DFT results

crystal  space group  case  measured  functional  result
trigonal ZnSnSe2  P3m1, no. 156  under 4 GPa pressure  -  r2SCAN+D3(BJ)  lattice constant a 3.916 Å; lattice constant c 14.91 Å; density 5.735 g/cm³; mean distance to the nearest neighbour 2.513 Å; shortest distance from Se to its first shell of neighbours 2.324 Å; longest distance from Se to its first shell of neighbours 2.700 Å
B1 yttrium nitride  -  -  band gap 1.5 eV  revM06  calculated band gap 2.74 eV
tetragonal CoRu5Ta2  P4/mmm, no. 123  -  -  DFT-r2SCAN  density of states within about 0.2 eV of the Fermi level 1.083 states/eV per atom
zinc-blende cadmium oxide  -  -  CdO (Fm-3m): optical gap 2.5 eV (direct)  M05  calculated band gap 2.21 eV
Fe6TlSn  P4/mmm  spins alternating (100) planes  -  DFT-PBEsol  density 10.37 g/cm³; mean distance to the nearest neighbour 2.524 Å
BaNi4O7  P63/m  -  -  TM  density of states within about 0.4 eV of the Fermi level 0.345 states/eV per atom; spin polarisation near the Fermi level -77.30 %; largest spin moment on one atom 1.548 μB
Ti3Ni4  R-3  at 9 GPa  -  DFT-r2SCAN  calculated band gap 0.00 eV
cubic BaAsO3  Fm-3m, no. 225  -  -  DFT-r2SCAN  formation energy -2.06 eV per atom